Computed values

alpha-Al2O3, H_i–Cl_O, charge +1, spin 1/2, about C1 symmetry, nucleus: Al with 5 O at 1.78 to 2.04 Å, 1 H at 1.83 Å and 1 Cl at 2.26 Å, 1.83 Å from the atom with the most spin; PBEsol on HSE06 geometries (remark: this charge is never the stable one); aluminum-27 nuclear quadrupole coupling eQV_zz/h: -4.23 MHz; spin density integrated over the atom's Voronoi cell: 0.014 electrons
wurtzite AlN (#186), C_Al, charge -2, spin 1/2, about Cs symmetry, nucleus: Al with 4 N at 1.88 to 1.95 Å, 3.15 Å from the atom with the most spin, mean of 2 alike; r2SCAN on HSE06 geometries (remark: this charge is never the stable one); aluminum-27 nuclear quadrupole coupling eQV_zz/h: -3.56 MHz; spin density integrated over the atom's Voronoi cell: 0.013 electrons